BLYP predicts that YScCu in I4mm has a density of states within about 0.2 eV of the Fermi level of 1.383 states/eV per atom and a mean Fermi velocity of 1.820 10⁵ m/s. PET-OMat-S (machine-learned potential) predicts that Ge5Si4C in R3m has a bulk modulus of 78 GPa. WC gives MgYSc (100) in P4/nmm (8.4 Å film) (remark: doubtful: it includes the strain energy of another functional's geometry) a surface energy of 1.26 J/m2. MS1 gives Rb2LiRhBr6 in P-3m1 (remark: doubtful: it includes the strain energy of another functional's geometry) a formation energy of -1.37 eV/atom. r²SCAN predicts that Sc4ZrNi5 (110) in P4/mmm (8.8 Å film) has a density of states within about 0.2 eV of the Fermi level of 0.690 states/eV per atom. optB88-vdW predicts that a Sn_Bi center in SrCuBi in P-6m2 (1 in 8) (remark: doubtful) has a density of states within about 0.4 eV of the Fermi level of 0.281 states/eV per atom. HSE gives the (100) surface of HfAuN in I4/mmm (7.7 Å film) a calculated band gap of 0.00 eV. GGA-PBEsol predicts that Au2In3Sb in P-4m2 has a density of states within about 0.4 eV of the Fermi level of 0.354 states/eV per atom, a shear modulus (Hill average) of 16.68 GPa, a Young's modulus (Hill average) of 46.57 GPa, an elastic constant C11 of 95.34 GPa, an elastic constant C12 of 69.21 GPa and an elastic constant C13 of 60.33 GPa. optB88-vdW predicts that Zn substituting for Ga in HfNiGa in P-62m (1 in 9) (remark: doubtful: it includes the strain energy of another functional's geometry) has a substitution energy of 0.49 eV. GGA-PBEsol predicts that MgLa2Ir3Ga4 in P-4m2 has a calculated band gap of 0.00 eV. GGA-PBEsol gives a V_Cu^{×} center (14-fold site) in MgCu5Ga2 in P4/mmm (32-atom cell) a density of states within about 0.4 eV of the Fermi level of 0.278 states/eV per atom. HSE predicts that Pd2CuIn (11-20) in P3m1 (8.7 Å film) (remark: doubtful: it includes the strain energy of another functional's geometry) has a surface energy of 0.47 J/m2. r²SCAN gives a Nb_W center in WVO4 in P-42_1m (25% Nb) a density of states within about 0.4 eV of the Fermi level of 0.296 states/eV per atom, a spin polarisation near the Fermi level of 70.72 % and a largest spin moment on one atom of 1.859 μB. r²SCAN gives Pt5Ni (10-10) in P-62m (4.1 Å film) a magnetic moment of 0.73 μB/atom. r²SCAN gives a Si_S center in Cu3AsS4 in P-43m (1 in 16) a substitution energy of 1.83 eV. GGA-PBEsol predicts that a V_P^{×} center (next to 2 Al and 2 In) in InAl7P3As5 in Cm (48-atom cell) (remark: doubtful) has a net spin moment of the cell of 0.257 μB and a largest spin moment on one atom of 0.025 μB. HSE gives the (100) surface of TaVSi in P4/nmm (12.3 Å film) a calculated band gap of 0.00 eV. r²SCAN predicts that a Cs_Ba center (6-fold site) in monoclinic dibarium titanate (1 in 8) has a substitution energy of 4.67 eV. r2SCAN+D3(BJ) predicts that InSeF in C2/m has a volume of 21.2 Å³/atom. GGA-PBEsol gives Ir5Cu2 in Immm a formation energy of 0.10 eV/atom. vdW-DF-C09 predicts that a neutral Sc-on-Zn antisite in ScZnCrO4 in Imma (28-atom cell) (remark: doubtful) has a net spin moment of the cell of 0.004 μB and a largest spin moment on one atom of 2.865 μB. HSE predicts that a B_Ga center in In2GaAlSb4 in P-4m2 (1 in 4) has a calculated widest gap near the Fermi level of 0.568 eV and a calculated gap between filled and empty levels of 0.568 eV. r²SCAN predicts that IrPd2Zn5 in I4/mmm has a density of states within about 0.2 eV of the Fermi level of 0.252 states/eV per atom. rVV10 gives the (11-20) surface of KAsF6 in R-3m (15.0 Å film) an ionization potential of 9.62 eV.